Simulation summary

Compound & Symmetry & System & Theory & Spread of the adsorption energy of S over BEEF-vdW's ensemble [eV] \\
\hline
ε-Cu3Sn & Pmmn & (001) surface & the study of adsorption in BEEF-vdW (on RPBE's structures) & 0.17 \\
Ni2Si3 & P63/mmc & (0001) surface, slab: large & the study of adsorption in BEEF-vdW (on RPBE's structures) & 0.13 \\